Task: estimate the r2SCAN+rVV10 result for a near-interface O dangling-bond defect (O bonded to two Al) with additional H in a-Al2O3/monolayer MoS2 (1.7 Å from interface 1 on the amorphous Al2O3 side) (remark: one site in one model; shallow levels aren't counted; a lower structure may be missing).
Answer: charge state stable throughout the bandgap of single-layer MoS2 0.00 e

Task: estimate the HSE06+D3(BJ) result for an interstitial H defect in the near-interface region of an amorphous HfO2/monolayer MoS2 stack (on the a-HfO2 side, 5.4 Å from interface 2, bonds: 1 O at charge +1, 3 Hf at charge -1) (remark: one site in one model; shallow levels aren't counted).
Answer: charge state stable throughout the bandgap of single-layer MoS2 1 e